[r²SCAN, harmonic] YTc2 in P41212: lowest zone-centre optical mode frequency calculated with r2SCAN (negative if imaginary) = -33 1/cm, r2SCAN maximum zone-center phonon frequency without the nonanalytic correction = 264 1/cm, lowest cell-doubling phonon frequency (r2SCAN, negative if imaginary) = 22 1/cm, largest imaginary phonon frequency (r2SCAN, given as negative, 0 if none) = -33 1/cm, highest phonon frequency calculated with r2SCAN = 264 1/cm
[r²SCAN+rVV10, harmonic] TaSb2 in C2/m, element: Sb: lowest zone-centre optical mode frequency calculated with r2SCAN (negative if imaginary) = 97 1/cm, r2SCAN maximum zone-center phonon frequency without the nonanalytic correction = 227 1/cm, lowest cell-doubling phonon frequency (r2SCAN, negative if imaginary) = 55 1/cm, largest imaginary phonon frequency (r2SCAN, given as negative, 0 if none) = 0 1/cm, highest phonon frequency calculated with r2SCAN = 227 1/cm, mean vibrational frequency from the r²SCAN functional = 143 1/cm
[r²SCAN, harmonic] CoMn3N4 in Pm-3m: lowest zone-centre optical mode frequency calculated with r2SCAN (negative if imaginary) = 162 1/cm, r2SCAN maximum zone-center phonon frequency without the nonanalytic correction = 537 1/cm, lowest cell-doubling phonon frequency (r2SCAN, negative if imaginary) = 143 1/cm, largest imaginary phonon frequency (r2SCAN, given as negative, 0 if none) = 0 1/cm, highest phonon frequency calculated with r2SCAN = 537 1/cm, mean vibrational frequency from the r²SCAN functional = 318 1/cm
[harmonic phonons (r²SCAN, with PBEsol+U's Born charges)] Mn6MoO12 in R-3: lowest zone-centre optical mode frequency calculated with r2SCAN (negative if imaginary) = -41 1/cm, r2SCAN maximum zone-center phonon frequency without the nonanalytic correction = 847 1/cm, lowest cell-doubling phonon frequency (r2SCAN, negative if imaginary) = -110 1/cm, largest imaginary phonon frequency (r2SCAN, given as negative, 0 if none) = -110 1/cm, highest phonon frequency calculated with r2SCAN = 854 1/cm
[r²SCAN, harmonic] rock-salt TiC in Fm-3m: lowest zone-centre optical mode frequency calculated with r2SCAN (negative if imaginary) = 511 1/cm, r2SCAN maximum zone-center phonon frequency without the nonanalytic correction = 511 1/cm, lowest cell-doubling phonon frequency (r2SCAN, negative if imaginary) = 255 1/cm, largest imaginary phonon frequency (r2SCAN, given as negative, 0 if none) = 0 1/cm, highest phonon frequency calculated with r2SCAN = 743 1/cm, mean vibrational frequency from the r²SCAN functional = 450 1/cm
[r²SCAN, harmonic] LuOSe in C2/m, element: Se: lowest zone-centre optical mode frequency calculated with r2SCAN (negative if imaginary) = 85 1/cm, r2SCAN maximum zone-center phonon frequency without the nonanalytic correction = 482 1/cm, lowest cell-doubling phonon frequency (r2SCAN, negative if imaginary) = 36 1/cm, largest imaginary phonon frequency (r2SCAN, given as negative, 0 if none) = 0 1/cm, highest phonon frequency calculated with r2SCAN = 559 1/cm, mean vibrational frequency from the r²SCAN functional = 228 1/cm
[r²SCAN+rVV10, harmonic] Ga3OCl5 in P-1: lowest zone-centre optical mode frequency calculated with r2SCAN (negative if imaginary) = 36 1/cm, r2SCAN maximum zone-center phonon frequency without the nonanalytic correction = 812 1/cm, lowest cell-doubling phonon frequency (r2SCAN, negative if imaginary) = 21 1/cm, largest imaginary phonon frequency (r2SCAN, given as negative, 0 if none) = 0 1/cm, highest phonon frequency calculated with r2SCAN = 813 1/cm, mean vibrational frequency from the r²SCAN functional = 200 1/cm
[r²SCAN, harmonic] NiAs-type ScTe: lowest zone-centre optical mode frequency calculated with r2SCAN (negative if imaginary) = 119 1/cm, r2SCAN maximum zone-center phonon frequency without the nonanalytic correction = 211 1/cm, lowest cell-doubling phonon frequency (r2SCAN, negative if imaginary) = 53 1/cm, largest imaginary phonon frequency (r2SCAN, given as negative, 0 if none) = 0 1/cm, highest phonon frequency calculated with r2SCAN = 216 1/cm, mean vibrational frequency from the r²SCAN functional = 142 1/cm